DFT results

With PET-OMAD-S (machine-learned potential), we obtain for Ge2PbS3 [P-3m1] a bulk elastic modulus of 64 GPa.
Calculations on Ti3Pd4Si4 [Immm] with r2SCAN yield a bulk elastic modulus of 175 GPa.
Calculations on Ba3CaSe4 [P4/mmm] with PET-OMat-S (machine-learned potential) yield a bulk elastic modulus of 37 GPa.
Calculations on CsCaP [P4/nmm] with LDA yield a bulk elastic modulus of 28 GPa.
With PET-OMat-S (machine-learned potential), we obtain for MnPdCo3Ni3 [Amm2] a bulk elastic modulus of 173 GPa.
With HSE06, we obtain for Sc4AuCu2Ga [R-3m] a bulk elastic modulus of 95 GPa.
With PET-MAD-S 1.6 (machine-learned potential), we obtain for RbLiHgTe2 [I-4m2] a bulk elastic modulus of 19 GPa.
Calculations on NaIn2I3 [Immm] with GAM yield a bulk elastic modulus of 13 GPa.
Calculations on Tl2SCl4Br2 [I4/mmm] with LDA yield a bulk elastic modulus of 37 GPa.
Calculations on CsRbCu2H4 [F-43m] with PET-OMat-S (machine-learned potential) yield a bulk elastic modulus of 35 GPa.
Calculations on ZrTaTi6 [Amm2] with PBEsol yield a bulk elastic modulus of 122 GPa.
Calculations on CuGa2Te4 [P-42m] with LDA yield a bulk elastic modulus of 43 GPa.
With PET-MAD-S 1.6 (machine-learned potential), we obtain for RbK2Cu3Sb2 [R-3m] (cell parameters taken from RbK2Cu3As2) a bulk elastic modulus of 40 GPa.
With PET-OMat-S (machine-learned potential), we obtain for Hf2Ir2Co2InPb [P-4m2] a bulk elastic modulus of 137 GPa.
With PET-MAD-S 1.6+D3(BJ) (machine-learned potential), we obtain for Sn3S2Se4 [P3m1] a bulk elastic modulus of 37 GPa.
Calculations on hexabromodisilane [R-3] (cell parameters taken from SiI3) with vdW-DF2 yield a bulk elastic modulus of 1 GPa.